Simulation summary

- orthorhombic IO<sub>2</sub>F (P2<sub>1</sub>2<sub>1</sub>2<sub>1</sub>): r²SCAN+rVV10 shifted to the HSE06 gap refractive index at 589 nm (along a) 2.07, refractive index at 589 nm (along b) 2.21, refractive index at 589 nm (along c) 2.13
- YMg2MnH8 (No. 164): r²SCAN shifted to the HSE06 gap refractive index at 589 nm (across c) 2.43, refractive index at 589 nm (along c) 2.64
- monoclinic FePdBr<sub>5</sub> (C2/c): r²SCAN+U+rVV10 shifted to the HSE06 gap refractive index at 589 nm (along b) 2.48, refractive index at 589 nm (at 13° from a) 2.95, refractive index at 589 nm (at 13° from c) 3.47
- orthorhombic CaAg<sub>2</sub>SnS<sub>4</sub> (I222): r²SCAN shifted to the HSE06 gap refractive index at 589 nm (along a) 2.68, refractive index at 589 nm (along b) 2.50, refractive index at 589 nm (along c) 2.70